(1 0 1)-oriented Sr2ScO3F surface (P4/nmm), top layer O (out of ScO), then Sc (out of ScO) and OF, from the bulk band edges
functional: HSE06 hybrid DFT
electron affinity (EA): 0.18 eV

Bi4Si3O12 (I-43d), (110) surface, ending in half a plane of O over half a plane of Bi, half a plane of O, Si, 2 O, Bi, O, O, Si, O, O, Bi, 2 O, Si and 2 O, from the bulk band edges
functional: r2SCAN meta-GGA
electron affinity (EA): 2.10 eV